Computed values

N12 run on tetragonal Ti3Ta2NbRu6 in P4mm, neutral point defect Ru_Ti (site 3 of 3), supercell size: 24 atoms finished: DOS near E_F (about ±0.4 eV) = 0.903 states/eV per atom
DFT-r2SCAN run on cubic EuPt4In in F-43m, point defect Sr_Eu, substituted fraction x = 1/4 finished: DOS near E_F (about ±0.4 eV) = 1.139 states/eV per atom, spin polarisation in the vicinity of the Fermi level = 68.31 %, total magnetic moment per cell = 19.95 μ_B, maximum local spin moment = 6.371 μ_B
optPBE-vdW run on Ti3Ta3V2C4 in P3m1 finished: DOS near E_F (about ±0.4 eV) = 0.715 states/eV per atom, spin polarisation in the vicinity of the Fermi level = 13.83 %, maximum local spin moment = 1.370 μ_B
DFT-PBEsol run on monoclinic Ga3B5N4As4 in Cm, neutral point defect Ga_As (site 4 of 4), supercell size: 32 atoms finished: DOS near E_F (about ±0.4 eV) = 0.068 states/eV per atom
r2SCAN+rVV10 run on cubic TaMnCo2 in Fm-3m, vanadium-on-manganese substitution, substituted fraction x = 1/8 finished: DOS near E_F (about ±0.4 eV) = 0.449 states/eV per atom, spin polarisation in the vicinity of the Fermi level = 74.64 %, total magnetic moment per cell = 45.79 μ_B, maximum local spin moment = 3.669 μ_B
DFT-HSE06 run on Hf4VC5 in R-3m, neutral V-on-Hf antisite (site 2 of 2), 30-atom cell finished: DOS near E_F (about ±0.4 eV) = 0.192 states/eV per atom
DFT-r2SCAN run on triclinic Hf2Zr2C3 in P-1, neutral point defect V_C (next to 4 Hf and 2 Zr), supercell size: 28 atoms finished: DOS near E_F (about ±0.4 eV) = 0.341 states/eV per atom
r2SCAN+rVV10 run on gamma-TiAl in P4/mmm, Fe substituting for Al, 6.25% Fe (remark: doubtful: the cells may be in different spin or electronic states, so their differences needn't come from the stated change) finished: DOS near E_F (about ±0.4 eV) = 0.792 states/eV per atom